Calculated properties

Within RPBE ΔSCF on r2SCAN+rVV10 geometries, a surface Mo atom (bonded to 2 O and 10 Mo, and to N of the adsorbate; 1.1 Å below the adsorbate-free surface's top heavy atom; one of 2 alike) beside reacted Ta(NMe2)5 (split into C8H24N4Ta (on Mo and O) and C2H6N (on Mo)) on Mo(110) with one threefold-site O atom per two top-layer Mo atoms (2×1 periodicity) (surface concentration Γ = 0.89 nm⁻²) (remark: its lab check passed, but had no case like this; other products may be lower) is found to have a Mo 3d5/2 core-level binding energy relative to EF (calibrated against one experimental peak) of 228.28 eV and a Mo 3d5/2 binding energy shift relative to the substrate peak of 0.38 eV.